{"compound": "Ag4La", "space_group": "Cmcm", "method": "DFT-PBEsol", "density of states within about 0.4 eV of the Fermi level [states/eV per atom]": 0.582}
{"compound": "Au9AgIn2", "space_group": "P4/mmm", "system": "neutral Au vacancy (site 3 of 4), 24-atom cell", "method": "DFT-r2SCAN", "density of states within about 0.4 eV of the Fermi level [states/eV per atom]": 0.297}
{"compound": "CoNi2W", "space_group": "Ama2", "method": "v2-sregTM", "density of states within about 0.4 eV of the Fermi level [states/eV per atom]": 0.801}
{"compound": "Sc4Se3S", "space_group": "Cmmm", "system": "Cl substituting for Se (site 2 of 2), 1 in 12", "method": "HSEsol", "density of states within about 0.4 eV of the Fermi level [states/eV per atom]": 0.406}
{"compound": "RhCaP", "space_group": "P2_13", "method": "HISS", "density of states within about 0.4 eV of the Fermi level [states/eV per atom]": 0.198}
{"compound": "K3HfNb2O9", "space_group": "P-3m1", "system": "neutral K vacancy (site 1 of 2), 30-atom cell", "method": "DFT-r2SCAN", "density of states within about 0.4 eV of the Fermi level [states/eV per atom]": 0.462}
{"compound": "Sn2Pt5", "space_group": "P4/mmm", "method": "GAM", "density of states within about 0.4 eV of the Fermi level [states/eV per atom]": 0.288}
{"compound": "Ni3Ti", "space_group": "C2/m", "system": "point defect Co(Ni) (site 1 of 2), 1 in every 27 substituted", "method": "DFT-PBEsol", "remark": "doubtful: the average over energy may be far from the value at the Fermi level itself, and can even change the other way", "density of states within about 0.4 eV of the Fermi level [states/eV per atom]": 0.530}
{"compound": "Ru2La2CGe2", "space_group": "C2/m", "method": "r²SCAN+SOC", "density of states within about 0.4 eV of the Fermi level [states/eV per atom]": 0.478}
{"compound": "NiCo3S8", "space_group": "C2/m", "method": "DFT (LDA)", "density of states within about 0.4 eV of the Fermi level [states/eV per atom]": 0.665}
{"compound": "Ni4ScMg", "space_group": "F-43m", "method": "vdW-DF-C09", "density of states within about 0.4 eV of the Fermi level [states/eV per atom]": 0.839}
{"compound": "SnCoLa5", "space_group": "P4/mmm", "method": "BEEF-vdW", "density of states within about 0.4 eV of the Fermi level [states/eV per atom]": 1.293}
{"compound": "AgCu8Se6", "space_group": "R-3", "method": "r²SCAN+SOC", "density of states within about 0.4 eV of the Fermi level [states/eV per atom]": 0.544}
{"compound": "Nb5Si3", "space_group": "Fmmm", "method": "DFT-HSE06", "density of states within about 0.4 eV of the Fermi level [states/eV per atom]": 0.322}
{"compound": "Mn5ZnGa4", "space_group": "P4/mmm", "system": "Ge substituting for Ga (site 1 of 2), 5% Ge", "method": "DFT (LDA)", "density of states within about 0.4 eV of the Fermi level [states/eV per atom]": 0.650, "spin polarisation near the Fermi level [%]": -23.84, "net spin moment of the cell [μB]": 58.1, "largest spin moment on one atom [μB]": 2.377}
{"compound": "MoW6Ta", "space_group": "P4/mmm", "system": "point defect Mo(W)^0 (site 3 of 3), 32-site supercell", "method": "DFT-PBEsol", "density of states within about 0.4 eV of the Fermi level [states/eV per atom]": 0.429}